Compound, Symmetry, Functional, Shear modulus [GPa], Young's modulus [GPa], Poisson ratio, Density [g/cm³], Hydrostatic bulk modulus [GPa], Universal anisotropy index
ErVB4, Pbam, DFT-r2SCAN, 210, 478, 0.14, 7.38, 219, 0.15